Compound & Symmetry & System & Theory & Result \\
\hline
YTh2MnC3 & P4/mmm & double counting: fixed, bands: r2scan, kelvin: 600 & r2SCAN+DMFT at 600 K with a fixed double counting, paramagnetic & paramagnetic DMFT band gap 0.0 eV; maximum persistent local moment μ$_{loc}$ (one Cartesian component, paramagnetic DMFT) 3.44 Bohr magnetons; maximum instantaneous local moment along a single axis (DMFT) 3.61 Bohr magnetons \\
calcium lanthanum iron carbide (CaLa$_2$Fe$_3$C$_6$) & Amm2, #38 & double counting: fixed, bands: r2scan, kelvin: 600 & r2SCAN+DMFT at 600 K with a fixed double counting, paramagnetic & paramagnetic DMFT band gap 0.0 eV; maximum persistent local moment μ$_{loc}$ (one Cartesian component, paramagnetic DMFT) 0.72 Bohr magnetons; maximum instantaneous local moment along a single axis (DMFT) 1.88 Bohr magnetons \\
Hf$_2$Zr$_2$Mo$_3$Mn$_5$ intermetallic & P-6m2, #187 & - & PBEsol+DMFT at 600 K with a fixed double counting, paramagnetic & paramagnetic DMFT band gap 0.0 eV; effective mass enhancement from dynamical mean-field theory 2.80; linear specific-heat coefficient γ (DMFT, per f.u.) 152.7 mJ/(mol K²); instantaneous on-site magnetic moment m$_{inst}$ (DMFT) 2.71 Bohr magnetons; long-lived local magnetic moment (DMFT) 1.80 Bohr magnetons \\
MoSi2-type Al$_2$Fe & - & double counting: fixed, bands: pbesol, kelvin: 600 & PBEsol+DMFT at 600 K with a fixed double counting, paramagnetic & paramagnetic DMFT band gap 0.0 eV; long-lived local magnetic moment (DMFT) 0.11 Bohr magnetons; maximum instantaneous local moment along a single axis (DMFT) 1.61 Bohr magnetons \\